DFT results

With GFN1-xTB (tight binding), we obtain for wurtzite AlP in P63mc (at 0.5 GPa) a V/N of 21.4 Å³/atom.
With GGA-PBEsol, we obtain for Cu2GaBTe4 in I-4, no. 82 a V/N of 23.8 Å³/atom.
Calculations on Zr2TiPtSi4 (zirconium titanium platinum silicide) in Pm, no. 6 with PET-OMat-S (machine-learned potential) yield a V/N of 16.3 Å³/atom.
In experiments on Ge2N2O (phase not stated), the refractive index is 1.8 (film, GeO2 layer nitrided by long ammonia anneal). Calculations on Ge2N2O in Cmc2_1, no. 36 (+1% uniaxial strain along [010]) with r2SCAN meta-GGA yield a lowest ω_opt(Γ) (< 0 if imaginary) of 143.9 cm-1, a mean electronic dielectric constant ε∞ of 3.829 and a directionally averaged long-wavelength refractive index of 1.957.
Calculations on SrRhO3 (strontium rhodium oxide) in Imma, no. 74 with PET-OMat-S (machine-learned potential) (remark: without LO-TO splitting) yield a highest-frequency Γ mode without LO–TO splitting of 582 cm-1.
With PET-OMat-S (machine-learned potential), we obtain for TiGeO4 in I-4m2, no. 119 (-1% biaxial strain in the (001) plane) a strain-induced change in total energy of 1.862 meV/atom and a ⟨σ∥⟩ (tension positive) of -2.592 GPa.
Calculations on ordered Mo1.5W0.5N in Pmm2, no. 25 with MN15-L yield a calculated band gap Eg of 0.00 eV.
Calculations on rock-salt TiN (+2.4% biaxial strain in the (111) plane) with WC yield a DOS within ~0.2 eV of EF of 0.437 states/eV per atom and a mean Fermi speed of 6.760 10⁵ m/s.
With PET-MAD-S 1.6 (machine-learned potential), we obtain for TlGaCl2F4 in C2/m, no. 12 a V/N of 16.2 Å³/atom.
Calculations on NiMoO3 (nickel molybdenum oxide) in R-3, no. 148 (-2% biaxial strain in the (0001) plane) with HSE06 hybrid DFT (remark: doubtful: the run may have ended in a false, metastable or unconverged electronic or spin state) yield a magnetic moment per atom of 0.20 μB/atom.
Calculations on CdZn3S3Te in Cm, no. 8 with OFR2 yield a ΔHf of -0.68 eV/atom.
Calculations on Ag2Sn intermetallic in Cmcm, no. 63 with HSE06 hybrid DFT yield a DOS within ~0.2 eV of EF of 0.227 states/eV per atom.